Compound; Symmetry; Case; expt.; Functional; Remark; ε∞ (isotropic average); Isotropically averaged refractive index n(λ → ∞)
CdS; P4₂/mnm, No. 136; [110] axis strained uniaxially by -1.2%; "unstrained CdS (P63mc): refractive index 2.5 (average index); unstrained CdS (wurtzite, P63mc): electronic permittivity 5.32 (298 K)"; r2SCAN+D4; -; 5.173; 2.274
RbRhS₂; P-3m1, No. 164; -; -; PBEsol; doubtful; 9.933; 3.152
Li3TaO4; C2/m; -; -; PBEsol; -; 4.018; 2.004
LiS; P-1; -; -; r2SCAN; -; 4.651; 2.157